Computed values

- wolframite NiWO₄, spins alternating (100) planes: DFT-PBE net magnetic moment μ 0.0 Bohr magnetons per atom